compound; symmetry; method; remark; result
Sr4Pd3P; Pmm2; derived from r2SCAN and from the RPA on formation and cohesion (on r2SCAN's orbitals); -; RPA formation energy minus that of the density functional 0.021 eV per atom
Zn6Rh5Ni; Immm; r2SCAN; -; "shear modulus 80 GPa; elastic modulus 210 GPa"
Mg2Cs3H7; I4/mmm; r2SCAN; -; net spin moment 0.00 Bohr magnetons per atom
perovskite NiTmO3; Pnma; r2SCAN; 4f moments left out; "largest atomic magnetic moment 1.32 μ_B; saturation magnetization 0.23 T; FM stabilisation energy against the most favourable competing order 12 meV per magnetic atom"